compound, space group, theory, remark, result
RhFe₄Mo, "F4̄3m, no. 216", r2SCAN meta-GGA, -, elastic constant C11 251 GPa; elastic constant C12 163 GPa; elastic constant C44 113 GPa
CuIrScSi₂, "I4̄m2, no. 119", r2SCAN meta-GGA, -, elastic constant C11 221 GPa; elastic constant C12 92.2 GPa; elastic constant C13 145 GPa; elastic constant C33 272 GPa; elastic constant C44 66.6 GPa; elastic constant C66 39.0 GPa
Co₂CaGeN, "Cmcm, no. 63", r2SCAN meta-GGA, -, elastic constant C11 187 GPa; elastic constant C12 76.2 GPa; elastic constant C13 88.0 GPa; elastic constant C22 253 GPa; elastic constant C23 63.1 GPa; elastic constant C33 230 GPa
K₈(H₆TeO₆)(P₈O₂₄)·2H₂O, "P1̄, no. 2", r2SCAN meta-GGA, -, elastic constant C11 67.7 GPa; elastic constant C12 20.4 GPa; elastic constant C13 20.3 GPa; elastic constant C22 52.6 GPa; elastic constant C23 20.4 GPa; elastic constant C33 33.2 GPa
Ru₃NiZr₄, "Pmmm, no. 47", r2SCAN meta-GGA, -, elastic constant C44 74.8 GPa; elastic constant C55 64.7 GPa; elastic constant C66 65.2 GPa
Fe2BP3O12, P63/m, r²SCAN+U, -, elastic constant C11 155 GPa; elastic constant C12 6.8 GPa; elastic constant C13 45.8 GPa; elastic constant C33 164 GPa; elastic constant C44 29.1 GPa
Pd₂La₂Ge, "C2/c, no. 15", r2SCAN meta-GGA, -, elastic constant C11 122 GPa; elastic constant C12 74.7 GPa; elastic constant C13 61.7 GPa; elastic constant C22 120 GPa; elastic constant C23 78.6 GPa; elastic constant C33 118 GPa
Hf2FeSb, P21/m, r2SCAN meta-GGA, -, elastic constant C44 95.6 GPa; elastic constant C55 56.6 GPa; elastic constant C66 81.7 GPa; elastic constant C15 -23.0 GPa; elastic constant C25 4.5 GPa; elastic constant C35 -8.4 GPa
MgWO4, C2/c, r²SCAN+rVV10, -, elastic constant C44 37.7 GPa; elastic constant C55 78.4 GPa; elastic constant C66 37.4 GPa; elastic constant C15 -4.3 GPa; elastic constant C25 3.2 GPa; elastic constant C35 -2.7 GPa
SnNi₅Y₁₂, "Immm, no. 71", r2SCAN meta-GGA, -, elastic constant C44 23.8 GPa; elastic constant C55 26.7 GPa; elastic constant C66 21.0 GPa
YSc2In3Te6, C2/m, r²SCAN+rVV10, -, elastic constant C44 32.0 GPa; elastic constant C55 31.8 GPa; elastic constant C66 24.4 GPa; elastic constant C15 -13.4 GPa; elastic constant C25 13.6 GPa; elastic constant C35 0.0 GPa
Ba2Ca3Sb4, P21/c, r²SCAN+rVV10, -, elastic constant C46 0.8 GPa
KCaCO₃F, "P6̄m2, no. 187", r2SCAN meta-GGA, -, elastic constant C11 110 GPa; elastic constant C12 37.1 GPa; elastic constant C13 29.5 GPa; elastic constant C33 123 GPa; elastic constant C44 22.1 GPa
Ga₅Ti₃, "Pmmm, no. 47", r2SCAN meta-GGA, -, elastic constant C44 84.6 GPa; elastic constant C55 75.9 GPa; elastic constant C66 95.1 GPa
Zr3Pd4Bi4, Pm, r2SCAN meta-GGA, -, elastic constant C46 -3.5 GPa
TiGe₂F₈, "C2/m, no. 12", r²SCAN+U+rVV10, elastically unstable, elastic constant C46 6.6 GPa